Calculated properties

Calculations on an O atom (bonded to 1 In and 2 Ga; 3.23 Å from the defect) at an O vacancy (charge +2; the missing O was bonded to 3 In; nearest metals In at 1.9 Å, In at 2.3 Å, In at 2.3 Å, Ga at 3.0 Å and Ga at 3.5 Å) in a-InGaZnO₄ cooled at a rate of 3 × 10¹² K/s with LAK on r²SCAN geometries (remark: such values missed their lab check; a learned potential made the glass) yield a ¹⁷O C_Q of 2.05 MHz.